When polar orthorhombic (Pca21) Hf0.5Zr0.5O2 with Er on 6.25% of the cation sites and compensating vacancies on 1.56% of the O sites ((111) film at -2% biaxial strain, one quasi-random Hf15Zr15Er2O63 cell, single domain, axis 1 the long one and 3 along the polarization as counted from fluorite) is calculated with r²SCAN (remark: not checked against measurements), the stiffness coefficient C44 is 86 GPa, the stiffness coefficient C55 is 84 GPa and the stiffness coefficient C66 is 121 GPa. When polar orthorhombic (Pca21) ZrO2 with La on 6.25% of the cation sites and Ta on 6.25% of the cation sites (stress-free, one quasi-random Zr28La2Ta2O64 cell, single domain, axis 1 the long one and 3 along the polarization as counted from fluorite) is calculated with LDA (remark: not checked against measurements), the stiffness coefficient C44 is 83 GPa, the stiffness coefficient C55 is 85 GPa and the stiffness coefficient C66 is 121 GPa. We ran r2SCAN+rVV10 on polar orthorhombic (Pca21) Hf0.5Zr0.5O2 with Mg on 3.12% of the cation sites and compensating vacancies on 1.56% of the O sites ((001) film at -2% biaxial strain, one quasi-random Zr16Hf15MgO63 cell, single domain, axis 1 the long one and 3 along the polarization as counted from fluorite) (remark: not checked against measurements) and found that its stiffness coefficient C44 is 89 GPa, its stiffness coefficient C55 is 96 GPa and its stiffness coefficient C66 is 139 GPa. When ZrO2 in the polar orthorhombic Pca2_1 structure with Mo replacing 12.5% of the cations and 6.25% of the cation sites left empty for charge compensation (mechanically free, single Zr26Mo4O64 SQS, monodomain, long axis as 1, polarization as 3, sign of P taken from the fluorite reference) is calculated with r2SCAN+rVV10 (remark: not checked against measurements), the stiffness coefficient C44 is 61 GPa, the stiffness coefficient C55 is 40 GPa and the stiffness coefficient C66 is 75 GPa. When polar orthorhombic (Pca21) HfO2 with Ba on 9.38% of the cation sites and compensating vacancies on 4.69% of the O sites (mechanically free, single Hf29Ba3O61 SQS, monodomain, long axis as 1, polarization as 3, sign of P taken from the fluorite reference) is calculated with r2SCAN+rVV10 (remark: not checked against measurements; a more distorted form of the stress-free polar phase is lower), the stiffness coefficient C44 is 81 GPa, the stiffness coefficient C55 is 75 GPa and the stiffness coefficient C66 is 103 GPa. When O-deficient orthorhombic Pca2_1 Hf0.75Zr0.25O2 with uncompensated vacancies on 1.56% of the O sites (mechanically free, single Hf24Zr8O63 SQS, monodomain, long axis as 1, polarization as 3, sign of P taken from the fluorite reference) is calculated with PBEsol (remark: not checked against measurements), the stiffness coefficient C44 is 88 GPa, the stiffness coefficient C55 is 90 GPa and the stiffness coefficient C66 is 130 GPa. When Sc/Ta co-substituted Pca2₁ Hf0.5Zr0.5O2 (Sc on 12.5% of cation sites, Ta on 12.5% of cation sites) (mechanically free, single Hf12Zr12Sc4Ta4O64 SQS, monodomain, long axis as 1, polarization as 3, sign of P taken from the fluorite reference) is calculated with HSE06 (remark: not checked against measurements), the stiffness coefficient C44 is 92 GPa, the stiffness coefficient C55 is 81 GPa and the stiffness coefficient C66 is 124 GPa. We ran r2SCAN+rVV10 on polar orthorhombic (Pca21) HfO2 with C on 3.12% of the cation sites (mechanically free, single Hf31CO64 SQS, monodomain, long axis as 1, polarization as 3, sign of P taken from the fluorite reference) (remark: not checked against measurements) and found that its stiffness coefficient C44 is 90 GPa, its stiffness coefficient C55 is 91 GPa and its stiffness coefficient C66 is 128 GPa. We ran PBEsol on polar orthorhombic (Pca21) ZrO2 with Ge on 6.25% of the cation sites ((111) film at +1% biaxial strain, one quasi-random Zr30Ge2O64 cell, single domain, axis 1 the long one and 3 along the polarization as counted from fluorite) (remark: not checked against measurements) and found that its stiffness coefficient C44 is 74 GPa, its stiffness coefficient C55 is 52 GPa and its stiffness coefficient C66 is 91 GPa. We ran r2SCAN+rVV10 on polar orthorhombic (Pca21) ZrO2 with uncompensated vacancies on 3.12% of the O sites (stress-free, Zr32O62 cell, single domain, axis 1 the long one and 3 along the polarization as counted from fluorite) (remark: not checked against measurements) and found that its stiffness coefficient C44 is 87 GPa, its stiffness coefficient C55 is 90 GPa and its stiffness coefficient C66 is 127 GPa. We ran r²SCAN on polar orthorhombic (Pca21) ZrO2 with Y on 12.5% of the cation sites and compensating vacancies on 3.12% of the O sites (biaxially strained (0%) (111) film, one Zr28Y4O62 special quasi-random supercell, monodomain state, direction 1 the long axis and direction 3 the polar axis, with P measured from fluorite) (remark: not checked against measurements; a more distorted form of the stress-free polar phase is lower) and found that its stiffness coefficient C44 is 69 GPa, its stiffness coefficient C55 is 64 GPa and its stiffness coefficient C66 is 95 GPa. We ran r²SCAN on Y/Ta co-substituted Pca2₁ Hf0.5Zr0.5O2 (Y on 3.12% of cation sites, Ta on 3.12% of cation sites) (mechanically free, single Hf15Zr15YTaO64 SQS, monodomain, long axis as 1, polarization as 3, sign of P taken from the fluorite reference) (remark: not checked against measurements) and found that its stiffness coefficient C44 is 90 GPa, its stiffness coefficient C55 is 86 GPa and its stiffness coefficient C66 is 127 GPa. When polar orthorhombic (Pca21) ZrO2 ((011) film at +3% biaxial strain, single domain, axis 1 the long one and 3 along the polarization as counted from fluorite) is calculated with LDA (remark: not checked against measurements), the stiffness coefficient C44 is 82 GPa, the stiffness coefficient C55 is 68 GPa and the stiffness coefficient C66 is 110 GPa. We ran r2SCAN+rVV10 on polar orthorhombic (Pca21) HfO2 with Ce on 6.25% of the cation sites (biaxially strained (+2%) (001) film, one Hf30Ce2O64 special quasi-random supercell, monodomain state, direction 1 the long axis and direction 3 the polar axis, with P measured from fluorite) (remark: not checked against measurements) and found that its stiffness coefficient C44 is 90 GPa, its stiffness coefficient C55 is 73 GPa and its stiffness coefficient C66 is 110 GPa. When polar orthorhombic (Pca21) ZrO2 with Ba on 3.12% of the cation sites and compensating vacancies on 1.56% of the O sites (biaxially strained (-1%) (001) film, one Zr31BaO63 special quasi-random supercell, monodomain state, direction 1 the long axis and direction 3 the polar axis, with P measured from fluorite) is calculated with LDA (remark: not checked against measurements), the stiffness coefficient C44 is 85 GPa, the stiffness coefficient C55 is 91 GPa and the stiffness coefficient C66 is 124 GPa. When polar orthorhombic (Pca21) HfO2 with Yb on 6.25% of the cation sites and compensating vacancies on 1.56% of the O sites (mechanically free, single Hf30Yb2O63 SQS, monodomain, long axis as 1, polarization as 3, sign of P taken from the fluorite reference) is calculated with LDA (remark: not checked against measurements), the stiffness coefficient C44 is 90 GPa, the stiffness coefficient C55 is 91 GPa and the stiffness coefficient C66 is 129 GPa.